* non-crystalline InGaZnO4, O atom (bonded to 2 In and 1 Zn at 1.91 to 2.11 Å), defect-free quenched configuration #4: LAK on r²SCAN geometries (remark: such values missed their lab check; a learned potential made the glass) ¹⁷O QCC (C_Q) 3.09 MHz
* amorphous In-Ga-Zn oxide (In:Ga:Zn = 2:1:1), O atom (bonded to 1 In, 1 Ga and 1 Zn at 1.83 to 2.17 Å), defect-free, quenched sample 7: LAK on r²SCAN geometries (remark: such values missed their lab check; a learned potential made the glass) ¹⁷O QCC (C_Q) 4.67 MHz
* amorphous In-Ga-Zn-O (In:Ga:Zn = 3:1:1), O atom (bonded to 4 In; 2.73 Å from the defect) at an O vacancy holding two H (charge 0; as two H on metals; the missing O was bonded to 3 In; nearest metals In at 2.0 Å, In at 2.2 Å, In at 2.5 Å, Zn at 2.6 Å and In at 3.6 Å): r2SCAN (remark: such values missed their lab check; a learned potential made the glass) ¹⁷O QCC (C_Q) -2.15 MHz, η_Q 0.79
* amorphous In-Ga-Zn-O (In:Ga:Zn = 5:1:6), O atom (bonded to 1 In and 2 Zn at 2.00 to 2.10 Å), defect-free quenched configuration #2: LAK on r²SCAN geometries (remark: such values missed their lab check; a learned potential made the glass) ¹⁷O QCC (C_Q) 3.12 MHz
* amorphous In-Ga-Zn-O (In:Ga:Zn = 1:1:2), O atom (bonded to 2 In and 2 Zn at 1.95 to 2.37 Å), defect-free quenched configuration #4: LAK on r²SCAN geometries (remark: such values missed their lab check; a learned potential made the glass; the sign means little, as η is near 1) ¹⁷O QCC (C_Q) -1.84 MHz
* amorphous In-Ga-Zn-O (In:Ga:Zn = 1:3:2), O atom (bonded to 2 Ga and 1 Zn; to 1 Ga and 2 Zn without the defect; 2.02 Å from the defect) at an O vacancy (charge 0; the missing O was bonded to 3 Ga; nearest metals Ga at 1.4 Å, Ga at 1.7 Å, Ga at 1.9 Å, Zn at 3.5 Å and Zn at 3.5 Å): LAK on r²SCAN geometries (remark: such values missed their lab check; a learned potential made the glass) ¹⁷O QCC (C_Q) 5.70 MHz